[RPBE-D3//r²SCAN+rVV10] BF3/graphene (freestanding), molecular adsorption, coverage 0.77 nm⁻² (remark: not checked against measurements): E_ads (negative for stable adsorption) = -0.17 eV
[RPBE-D3//r²SCAN+rVV10] SiH3(NMe2) adsorbed on aminated monoclinic HfO2(001), with 3.8 bridging NH2 and 3.8 bridging OH per nm², molecular adsorption, coverage 0.95 nm⁻² (remark: not checked against measurements; the surface is metastable, as it has a lower form): E_ads (negative for stable adsorption) = -0.54 eV